1. SiH2(NEt2)2 adsorbed on bare W(110), coverage 0.67 per nm², intact: r2SCAN+rVV10 (remark: at best metastable, as a reacted form is lower in r2SCAN+rVV10) adsorption-induced deformation energy of the surface 0.20 eV, adsorbate preparation energy 2.03 eV, interaction energy between the deformed adsorbate and the deformed surface -6.25 eV, non-local van der Waals contribution to the adsorption energy -1.02 eV
2. HF on the clean diamond(100)-(2×1) surface with symmetric dimers, molecular adsorbate, areal density 0.99 nm⁻²: r2SCAN+rVV10 (remark: a lower magnetic state wasn't used) adsorption-induced deformation energy of the surface 0.01 eV, adsorbate preparation energy 0.01 eV, interaction energy between the deformed adsorbate and the deformed surface -0.24 eV, non-local van der Waals contribution to the adsorption energy -0.08 eV, change in zero-point energy upon adsorption 0.04 eV, highest harmonic wavenumber of the adsorbate 3772 1/cm
3. phenol adsorbed on Si(100)-(2×1), with one H on each dimer atom, coverage 0.85 per nm², intact: r2SCAN+rVV10 adsorption-induced deformation energy of the surface 0.01 eV, adsorbate preparation energy 0.00 eV, interaction energy between the deformed adsorbate and the deformed surface -0.35 eV, non-local van der Waals contribution to the adsorption energy -0.24 eV
4. SiH2Cl2 adsorbed on Ir(111), with a quarter layer of O in fcc hollows (2×2), coverage 0.98 per nm², intact: r2SCAN+rVV10 (remark: at best metastable, as a reacted form is lower in r2SCAN+rVV10) adsorption-induced deformation energy of the surface 0.05 eV, adsorbate preparation energy 0.12 eV, interaction energy between the deformed adsorbate and the deformed surface -1.04 eV, non-local van der Waals contribution to the adsorption energy -0.42 eV, change in zero-point energy upon adsorption -0.02 eV, highest harmonic wavenumber of the adsorbate 2270 1/cm
5. HCl adsorbed on amorphous InGaZnO4 with 6.9 OH per nm², coverage 0.86 per nm², intact: r2SCAN+rVV10 (remark: one small patch, and a learned potential made the glass; the surface is metastable, as it has a lower form; at best metastable, as a reacted form is lower in r2SCAN+rVV10) adsorption-induced deformation energy of the surface 0.01 eV, adsorbate preparation energy 0.00 eV, interaction energy between the deformed adsorbate and the deformed surface -0.29 eV, non-local van der Waals contribution to the adsorption energy -0.13 eV, change in zero-point energy upon adsorption 0.03 eV, highest harmonic wavenumber of the adsorbate 2931 1/cm
6. AlMe3 adsorbed on amorphous HfO2 with 6.7 OH per nm², molecular adsorbate, areal density 0.84 nm⁻²: r2SCAN+rVV10 (remark: one small patch, and a learned potential made the glass; a bond of the surface opens) adsorption-induced deformation energy of the surface 0.83 eV, adsorbate preparation energy 0.72 eV, interaction energy between the deformed adsorbate and the deformed surface -3.27 eV, non-local van der Waals contribution to the adsorption energy -0.28 eV
7. adsorbed C2H4 on clean anatase-TiO2(101), molecular adsorbate, areal density 0.86 nm⁻²: r2SCAN+rVV10 adsorption-induced deformation energy of the surface 0.08 eV, adsorbate preparation energy 0.00 eV, interaction energy between the deformed adsorbate and the deformed surface -0.66 eV, non-local van der Waals contribution to the adsorption energy -0.20 eV, change in zero-point energy upon adsorption 0.07 eV, highest harmonic wavenumber of the adsorbate 3229 1/cm
8. RuO4 on amorphous Al2O3 with 7.2 OH/nm², molecular adsorbate, areal density 0.90 nm⁻²: r2SCAN+rVV10 (remark: one small patch, and a learned potential made the glass; the surface is metastable, as it has a lower form) adsorption-induced deformation energy of the surface 0.09 eV, adsorbate preparation energy 0.17 eV, interaction energy between the deformed adsorbate and the deformed surface -1.17 eV, non-local van der Waals contribution to the adsorption energy -0.36 eV, change in zero-point energy upon adsorption 0.02 eV, highest harmonic wavenumber of the adsorbate 970 1/cm
9. MeSO3H adsorbed on TiN(111), with a full layer of O in the places of the next N, molecular adsorbate, areal density 1.08 nm⁻²: r2SCAN+rVV10 (remark: an idealized termination; at best metastable, as a reacted form is lower in r2SCAN+rVV10; a bond of the surface opens) adsorption-induced deformation energy of the surface 1.51 eV, adsorbate preparation energy 0.39 eV, interaction energy between the deformed adsorbate and the deformed surface -2.83 eV, non-local van der Waals contribution to the adsorption energy -0.21 eV
10. C2H4 adsorbed on hydroxylated rutile SnO2(110), with 4.7 terminal OH and 4.7 bridging OH per nm², coverage 0.78 per nm², intact: r2SCAN+rVV10 adsorption-induced deformation energy of the surface 0.04 eV, adsorbate preparation energy 0.00 eV, interaction energy between the deformed adsorbate and the deformed surface -0.33 eV, non-local van der Waals contribution to the adsorption energy -0.16 eV, change in zero-point energy upon adsorption 0.03 eV, highest harmonic wavenumber of the adsorbate 3222 1/cm
11. MoCl5 on amorphous SiO2 with fluorine at 4.1 per nm², molecular adsorbate, areal density 0.69 nm⁻²: r2SCAN+rVV10 (remark: one small patch, and a learned potential made the glass; the surface is metastable, as it has a lower form) adsorption-induced deformation energy of the surface 0.03 eV, adsorbate preparation energy 0.05 eV, interaction energy between the deformed adsorbate and the deformed surface -0.76 eV, non-local van der Waals contribution to the adsorption energy -0.53 eV, change in zero-point energy upon adsorption 0.03 eV, highest harmonic wavenumber of the adsorbate 474 1/cm
12. SiMe2Cl2 adsorbed on bare Ge(100), with buckled dimers (p(2×2)), molecular adsorbate, areal density 0.78 nm⁻²: r2SCAN+rVV10 (remark: at best metastable, as a reacted form is lower in r2SCAN+rVV10) adsorption-induced deformation energy of the surface 0.03 eV, adsorbate preparation energy 0.03 eV, interaction energy between the deformed adsorbate and the deformed surface -0.61 eV, non-local van der Waals contribution to the adsorption energy -0.31 eV